Computed values

Ca2FeN2 [C2/m] by DFT (r2SCAN) → incompressibility 80 GPa
Au2AgIn [Pmmn] by DFT (r2SCAN) → incompressibility 111 GPa
B4C4LaY [P4/m] by DFT (r2SCAN) → incompressibility 175 GPa
RbCu2I3 [Cmcm] by r²SCAN+rVV10 → incompressibility 18 GPa